Calculated properties

formula  symmetry  case  theory  remark  result
rubidium iron selenide (RbFeSe₂)  #15  -  rMGGAC  -  magnetic moment per atom 0.00 μB/atom
lithium tin fluoride (Li₂SnF₆)  #146  -  r2SCAN  -  volume 11.6 Å^3/atom
intermetallic Hf₂MnRh  #123  -  PET-OMat-S (machine-learned potential)  -  lowest zone-center optical phonon frequency (negative if imaginary) 82.57 cm⁻¹
Rb2TaSBr5  I4mm  on the lattice of Cs2TaSBr5  HSE06  -  computed energy band gap 2.95 eV
rubidium niobium iodide (Rb₂NbI₆)  #225  -  BEEF-vdW  without LO-TO splitting  top zone-centre optical mode 171 cm⁻¹
intermetallic Mg₂RuIn  #194  -  r2SCAN  -  density of states within about 0.2 eV of the Fermi energy 0.496 states/eV per atom
CS₂  #60  at 2 GPa  r2SCAN  doubtful: it includes the strain energy of another functional's geometry  enthalpy difference with respect to the P42/mnm structure -10.02 meV atom⁻¹
V4ZrS10  P-3m1  on the lattice of Hf4ZrS10  rev-vdW-DF2  -  average nearest-neighbor distance 2.473 Å; ⟨d⟩ from the V site to its 6 NNs 2.451 Å